First-principles data

According to optB88-vdW//rev-vdW-DF2, CH₃O/Ir(100) (periodic surface cell of 1.19 square nanometres) (remark: a forced packing, past saturation) has a mean formation energy per adsorbate (10.9 per nm², against CH4(g), H2O(g) and H2(g)) of 1.31 eV. According to r2SCAN+rVV10//rev-vdW-DF2, an adlayer of Al(CH3) on Al-terminated Ni2Al3(10-11) (1.21 nm² cell) (remark: not checked against measurements; at best metastable in rev-vdW-DF2; a forced packing, past saturation) has a mean formation energy per adsorbate (11.6 per nm², against Al(s), CH4(g) and H2(g)) of 0.68 eV. At the rev-vdW-DF2 level, adsorbed SiH on the Si/Ti-terminated (0001) surface of Ti₅Si₃ (periodic surface cell of 1.44 square nanometres) (remark: not checked against measurements; the program warned about an electronic state) shows a mean formation energy per adsorbate (0.7 per nm², against SiH4(g) and H2(g)) of -0.92 eV, a mean formation energy per adsorbate (4.2 per nm², against SiH4(g) and H2(g)) of -0.80 eV and a mean formation energy per adsorbate (13.9 per nm², against SiH4(g) and H2(g)) of -0.42 eV. According to RPBE//rev-vdW-DF2, an adlayer of C2H5 on Al-terminated D023-ZrAl3(110) (1.47 nm² cell) (remark: not checked against measurements; the surface itself rearranges; may be far too high, as forms that rebuild the surface were set aside) has a mean formation energy per adsorbate (7.5 per nm², against CH4(g) and H2(g)) of 2.14 eV. According to rev-vdW-DF2, a layer of adsorbed OH on the Al/Cu-terminated (001) facet of η2-CuAl (lattice axes ordered b < c < a) (periodic surface cell of 1.23 square nanometres) (remark: not checked against measurements; the surface itself rearranges) has a mean formation energy per adsorbate (4.1 per nm², against H2O(g) and H2(g)) of -1.54 eV and a mean formation energy per adsorbate (6.5 per nm², against H2O(g) and H2(g)) of -1.52 eV. At the optB88-vdW//rev-vdW-DF2 level, a cyclopentadienyl adlayer on Al-terminated NiAl(100) (periodic surface cell of 1.49 square nanometres) (remark: not checked against measurements) shows a mean formation energy per adsorbate (4.7 per nm², against CH4(g) and H2(g)) of 4.84 eV. At the optB88-vdW//rev-vdW-DF2 level, a cyclopentadienylrhodium (RhCp) adlayer on Rh(100) (periodic surface cell of 1.82 square nanometres) (remark: not checked against measurements; at best metastable in rev-vdW-DF2) shows a mean formation energy per adsorbate (4.4 per nm², against Rh(s), CH4(g) and H2(g)) of 4.89 eV. At the r2SCAN+rVV10//rev-vdW-DF2 level, an Al/Cu-terminated θ-CuAl₂(101) slab with adsorbed N(CH₃)₂ (periodic surface cell of 1.41 square nanometres) (remark: not checked against measurements; the surface itself rearranges; may be far too high, as forms that rebuild the surface were set aside) shows a mean formation energy per adsorbate (6.4 per nm², against CH4(g), NH3(g) and H2(g)) of 1.93 eV. At the optB88-vdW//rev-vdW-DF2 level, an adlayer of Cp on Si/Ti-terminated C54-TiSi2(131) (axes a < b < c) (1.84 nm² cell) (remark: not checked against measurements; a forced packing, past saturation) shows a mean formation energy per adsorbate (5.4 per nm², against CH4(g) and H2(g)) of 5.65 eV. According to RPBE//rev-vdW-DF2, an adlayer of MoCp on Si-terminated Mo5Si3(110) (periodic surface cell of 1.01 square nanometres) (remark: not checked against measurements; at best metastable in rev-vdW-DF2; a forced packing, past saturation; the program warned about an electronic state) has a mean formation energy per adsorbate (6.0 per nm², against Mo(s), CH4(g) and H2(g)) of 8.18 eV. At the r2SCAN+rVV10//rev-vdW-DF2 level, acac adlayer on mixed Al/Ru-terminated RuAl(110) (1.01 nm² cell, acac: acetylacetonate) (remark: not checked against measurements; the slab's lower magnetic state isn't used) shows a mean formation energy per adsorbate (1.0 per nm², against CH4(g), H2O(g) and H2(g)) of 3.85 eV, a mean formation energy per adsorbate (2.0 per nm², against CH4(g), H2O(g) and H2(g)) of 3.78 eV, a mean formation energy per adsorbate (3.0 per nm², against CH4(g), H2O(g) and H2(g)) of 3.96 eV and a mean formation energy per adsorbate (3.9 per nm², against CH4(g), H2O(g) and H2(g)) of 4.91 eV. According to r2SCAN+rVV10//rev-vdW-DF2, an adlayer of HfCp on Si-terminated HfSi(210) (axes b < c < a) (periodic surface cell of 2.14 square nanometres) (remark: not checked against measurements) has a mean formation energy per adsorbate (0.5 per nm², against Hf(s), CH4(g) and H2(g)) of 5.00 eV, a mean formation energy per adsorbate (3.3 per nm², against Hf(s), CH4(g) and H2(g)) of 4.83 eV, a mean formation energy per adsorbate (3.7 per nm², against Hf(s), CH4(g) and H2(g)) of 4.82 eV, a mean formation energy per adsorbate (4.2 per nm², against Hf(s), CH4(g) and H2(g)) of 5.03 eV and a mean formation energy per adsorbate (4.7 per nm², against Hf(s), CH4(g) and H2(g)) of 5.22 eV.